NEVPT2 predicts that zinc-blende ZnS [F4̄3m] has a Co²⁺ ⁴T_1(F) absorption band energy of 0.857 eV and an E(⁴T_1(P)) of Co²⁺ of 2.37 eV.